1. aqueous cleavage of the Zn-O bond of Zn(OH)(H2O)2-OIn(OH)2(H2O) (a cluster model of an oxide of In, Ga, Zn or Sn, such as IGZO or ITO) by HF with H3O⁺, route starting with metal binding of the new group, in 1 M pre-associated etchant with 3 extra explicit solvent waters: ωB97M-V/SMD//B3LYP-D4 (remark: this method missed its lab check; includes the metal's uptake of water; the metal may hold too few waters; forms with a further bridge, which can be much lower, were left out) TS2 electronic energy (Zn-O bond breaks, vs. free reactants) -160.5 kJ/mol